[G₀W₀@HSE06 with spin-orbit coupling] CuPt-ordered In2SbAs [R3m], start: HSE06: class margin from G₀W₀ quasiparticle energies = 0.20 eV, signed inversion gap at the G0W0 level (negative when bands are inverted) = -0.51 eV, lasting inversion energy from one-shot GW = -0.20 eV
[G₀W₀@HSE06 with spin-orbit coupling] GeSb₂Po₂Te₂ [R-3m, rhombohedral], start: HSE06: class margin from G₀W₀ quasiparticle energies = 0.21 eV, signed inversion gap at the G0W0 level (negative when bands are inverted) = -0.21 eV, lasting inversion energy from one-shot GW = -0.21 eV
[G₀W₀@HSE06 with spin-orbit coupling] BiInLi₂ [Fm-3m, cubic], start: HSE06: class margin from G₀W₀ quasiparticle energies = 0.60 eV, signed inversion gap at the G0W0 level (negative when bands are inverted) = -0.69 eV
[G₀W₀@HSE06 with spin-orbit coupling] Au₂CaSrAs₂ [Pnnm, orthorhombic], start: HSE06: class margin from G₀W₀ quasiparticle energies = 0.85 eV, signed inversion gap at the G0W0 level (negative when bands are inverted) = -0.85 eV, lasting inversion energy from one-shot GW = -0.85 eV